With DFT-PBEsol, we obtain for ZnO in P6_3mc (WZ structure, constant hydrostatic P = 8 GPa) a unit cell dimension a of 3.178 Å and a lattice parameter c of 5.131 Å.
With DFT-PBEsol, we obtain for rock salt Al0.75Sc0.25N with As on 2.08% of the anion sites (σ = 0, single SQS configuration, Al36Sc12N47As) (remark: not checked against measurements) an a-axis length of 4.202 Å.
Calculations on layered hexagonal (held flat) GaN with Ca on 25% of the cation sites and Sn on 25% of the cation sites (stress-free, one quasi-random Ga24Ca12Sn12N48 cell) with DFT (LDA) (remark: not checked against measurements) yield an a-axis length of 3.562 Å and a lattice constant c of 4.650 Å.
With DFT-PBEsol, we obtain for B3-type AlN with cation-site occupancies of 16.7% Zn and 16.7% Ge (σ = 0, single SQS configuration, Al32Zn8Ge8N48) (remark: not checked against measurements) an a-axis length of 4.417 Å.
Calculations on zinc-blende-phase Al0.75Sc0.25N alloyed with P on 4.17% of the anion sublattice (σ = 0, single SQS configuration, Al36Sc12P2N46) with DFT-PBEsol (remark: not checked against measurements) yield an a-axis length of 4.536 Å.
Calculations on rs-ZnO with 4.17% Zr and 4.17% charge-compensating vacancies on the cation sites (σ = 0, single SQS configuration, Zn44Zr2O48) with DFT-r2SCAN (remark: not checked against measurements) yield an a-axis length of 4.277 Å.
With DFT (LDA), we obtain for B3-type GaN with cation-site occupancies of 4.17% Li and 4.17% Ta (σ = 0, single SQS configuration, Ga44Li2Ta2N48) (remark: not checked against measurements) an a-axis length of 4.474 Å.
With DFT-PBEsol, we obtain for rock salt ZnO with Se on 2.08% of the anion sites (supercell of Zn48O47Se, σij = 0 for all components) (remark: not checked against measurements) an a-axis length of 4.291 Å.
With DFT-PBEsol, we obtain for Na-doped polar orthorhombic Hf0.5Zr0.5O2 (Pca2₁) with Na on 6.25% of cation sites and charge-compensating vacancies on 4.69% of O sites (σ = 0, single SQS configuration, Hf15Zr15Na2O61) (remark: not checked against measurements) an a-axis length of 5.215 Å, a cell length b of 5.046 Å and a lattice constant c of 5.097 Å.
Calculations on rock salt Al0.67Sc0.33N with As on 8.33% of the anion sites (stress-free, one quasi-random Al32Sc16N44As4 cell) with DFT-r2SCAN (remark: not checked against measurements) yield an a-axis length of 4.362 Å.
With DFT-PBEsol, we obtain for the planar-constrained layered hexagonal phase of Al0.75Sc0.25N with 2.08% of the cations replaced by Be and 2.08% of the anions by O (σ = 0, single SQS configuration, Al35Sc12BeN47O) (remark: not checked against measurements) an a-axis length of 3.394 Å and a lattice constant c of 4.244 Å.
With DFT-r2SCAN, we obtain for zinc blende AlN with B on 16.7% of the cation sites and Gd on 16.7% of the cation sites (stress-free, one quasi-random Al32B8Gd8N48 cell) (remark: not checked against measurements) an a-axis length of 4.440 Å.
With DFT-PBEsol, we obtain for anatase TiO2 co-doped with 1 La substituting for Ti and 1 interstitial Li per 16 formula units (minimum-energy configuration among those examined, symmetry P1, at zero applied stress, ideal anatase axes ordered a ≤ b) (remark: not checked against measurements) a unit-cell dimension a of 3.797 Å, a unit-cell dimension b of 3.822 Å, a lattice parameter c of 9.896 Å, a unit-cell volume per formula unit (V/Z) of 35.90 Å^3 and a largest absolute difference between a cell angle and 90° of 0.2 °.
Calculations on rock salt AlN with Be on 12.5% of the cation sites and Sn on 12.5% of the cation sites (stress-free, one quasi-random Al36Be6Sn6N48 cell) with DFT (LDA) (remark: not checked against measurements) yield an a-axis length of 4.089 Å.
With DFT-PBEsol, we obtain for B1-phase ZnO with Li occupying 16.7% and Y occupying 16.7% of cation sites (σ = 0, single SQS configuration, Zn32Li8Y8O48) (remark: not checked against measurements) an a-axis length of 4.360 Å.
Calculations on layered hexagonal Zn0.67Mg0.33O doped with 8.33 cat% Ca, held flat (σ = 0, single SQS configuration, Zn28Mg16Ca4O48) with DFT (LDA) (remark: not checked against measurements) yield an a-axis length of 3.449 Å and a lattice constant c of 4.324 Å.
Calculations on layered hexagonal (held flat) AlN with Mg on 8.33% of the cation sites and Hf on 8.33% of the cation sites (clamped to the wurtzite phase's (0001) plane at +1% biaxial strain, one quasi-random Al40Mg4Hf4N48 cell) with DFT-r2SCAN (remark: not checked against measurements) yield an a-axis length of 3.207 Å and a lattice constant c of 4.432 Å.